First-principles data

With r2SCAN, we obtain for Cu3In3Sn2 (space group P4mm) a cell parameter a of 3.167 Å, a lattice parameter c of 15.93 Å, a D<sub>calc</sub> of 8.030 g/cc and an average distance from each atom to its closest neighbor of 2.868 Å. Calculations on ZrAg (space group #221) with optB88-vdW (remark: doubtful: it includes the strain energy of another functional's geometry) yield a total-energy difference E − E_P4/nmm of 145.6 meV atom⁻¹.